Computed values

- bilayer of WSiGeN4 (N-Si-N-W-N-Ge-N from the bottom) on MoSi2N4 sliding from AbBcBbA BcCaCcB to AbBcBbA CaAbAaC stacking, site order bottom to top, uppercase = anion, coherently strained layers: LDA (remark: not checked against measurements) lattice parameter a 2.905 Å, change in the electrostatic potential offset (upper vacuum plateau minus lower) -304.6 mV, switchable out-of-plane polarization P_2D (half the absolute change in dipole per area) 1.349 pC/m, sliding barrier (out of AbBcBbA CaAbAaC stacking) 10.74 meV per unit cell, sliding barrier per area (out of AbBcBbA CaAbAaC stacking) 1.470 meV/Å², sliding barrier (out of AbBcBbA BcCaCcB stacking) 10.69 meV per unit cell
- inward diffusion of C at the Al-terminated (110) surface of the γ phase of TiAl, indices of the four-atom cell, 1.5 C atoms/nm², from its most stable site on the surface to that up to 2.15 Å deep: r2SCAN+rVV10 + harmonic transition-state theory on rescaled rev-vdW-DF2 geometries and vibrations (remark: not checked against measurements; the slab may have a lower magnetic state) common logarithm of the first-order rate constant (s⁻¹) at 200 °C -2.7, common logarithm of the first-order rate constant (s⁻¹) at 300 °C 0.1, common logarithm of the first-order rate constant (s⁻¹) at 400 °C 2.0